DFT results

[r2SCAN+rVV10] •N≡Al2Ga center near the Si3N4 interface with polar Al0.25Ga0.75N surfaces, 0.8 Å into the Al0.25Ga0.75N from interface 2, the N face, (000-1), of Al0.25Ga0.75N against Si3N4, total charge 0, reaction: N-H + H′2 → N-H′ + HH′ (remark: one path at one site in one model; an end point may not be fully relaxed; more than one step, with one saddle converged; not checked against measurements): transition-state energy ETS referenced to the isolated neutral passivated dangling bond and H2(g) = 1.08 eV